Zr2TiSe6 (P-3m1) was studied in DFT-r2SCAN, where its calculated band gap equals 0.00 eV. Within DFT (LDA), B2 NiAl (Pm-3m) (+1.6% biaxial strain in the (111) plane, other dimensions held) is found to have a calculated band gap of 0.00 eV. Measurements on unstrained NiAl (CsCl structure, Pm-3m) find a band gap of 0 eV (metallic, no gap). Within DFT-PBE, Mg2ZrTiO6 (P4/mmm) is found to have a calculated band gap of 0.56 eV. C5Si (P3m1) was studied in DFT-PBEsol, where its calculated band gap equals 1.01 eV. Within SCAN, cubic strontium hafnate is found to have a calculated band gap of 4.18 eV. Experimentally, SrHfO3 (Pm-3m) has a band gap of 6.1 eV (cubic perovskite). Cd3Hf2SnO9 (P3m1) (cell parameters taken from Pb3Hf2SnO9) was studied in DFT-r2SCAN, where its calculated band gap equals 0.67 eV. Hf2ZrO6 (P-3m1) was studied in DFT-PBE, where its calculated band gap equals 3.60 eV. cubic KTO (+0.8% biaxial strain parallel to (001)) was studied in DFT-PBE, where its calculated band gap equals 2.17 eV. Measurements on KTaO3 (Pm-3m) find a band gap of 3.5 eV (n-type).